Calculated properties

* RbIn2AcCl6 (R3): r2SCAN with spin–orbit coupling r2SCAN band gap with spin-orbit coupling 3.64 eV
* Li2HoSbS4 (P2/m): HSE06 (remark: 4f levels left out) computed band gap 2.02 eV
* Rb2Pt3USe6 (Fmmm): r2SCAN+rVV10 mean Bader atomic volume of rubidium 27.8 Å3, mean Bader atomic volume of platinum 23.0 Å3, mean Bader atomic volume of uranium 19.6 Å3, mean Bader atomic volume of selenium 30.3 Å3
* SrCu6Zn6 (Immm): r²SCAN reflectance at 450 nm 67 %, reflectance at 550 nm 73 %, reflectance at 633 nm 79 %, reflectance at 650 nm 81 %